DFT results

At the hybrid DFT (HSE06) level, a neutral N vacancy (next to 4 Al and 2 Sc) in Sc2InAl2N5 (space group Imm2) (50-atom cell) (remark: doubtful) shows a calculated widest DOS gap near the Fermi level EF of 1.274 eV.
According to DFT (r2SCAN), the neutral V_In defect (site 2 of 2) in ordered In0.75Al0.25Sb (space group Amm2) (32-atom cell) has a calculated widest DOS gap near the Fermi level EF of 0.385 eV and a calculated energy separation between the highest filled and lowest empty states of 0.000 eV.
According to optB88-vdW, tetragonal STl (space group I4/mcm) has a calculated widest DOS gap near the Fermi level EF of 0.592 eV and a calculated energy separation between the highest filled and lowest empty states of 0.592 eV. When STl (I4/mcm) is measured, the band gap is 0.9 eV.
According to hybrid DFT (HSE06), the Se_O defect (site 4 of 4) in BaCl2H2O7 (space group C2/c) (1 in 14) has a calculated widest DOS gap near the Fermi level EF of 3.810 eV and a calculated energy separation between the highest filled and lowest empty states of 3.810 eV.
At the hybrid DFT (HSE06) level, o-HfO2 (space group Pca2_1) shows a calculated widest DOS gap near the Fermi level EF of 6.008 eV and a calculated energy separation between the highest filled and lowest empty states of 6.008 eV. As measured, HfO2 (monoclinic, P21/c) has a band gap of 5.7 eV.
At the hybrid DFT (HSE06) level, scrutinyite (O2Pb) shows a calculated widest DOS gap near the Fermi level EF of 0.401 eV and a calculated energy separation between the highest filled and lowest empty states of 0.401 eV. In experiments on O2Pb (β, P42/mnm), the optical gap is 1.7 eV.
According to DFT (LDA), a neutral Cl interstitial in Cs3MnCl5 (space group I4/mcm) (36-atom cell) has a calculated widest DOS gap near the Fermi level EF of 0.874 eV and a calculated energy separation between the highest filled and lowest empty states of 0.638 eV.
According to DFT (r2SCAN), a neutral O vacancy (next to 2 Zr) in Ba3Zr2TiO9 (space group P-3m1) (30-atom cell) (remark: doubtful: the moment doesn't fit the electron count, so bands are partly filled on this k-mesh) has a calculated widest DOS gap near the Fermi level EF of 1.677 eV and a calculated energy separation between the highest filled and lowest empty states of 0.000 eV.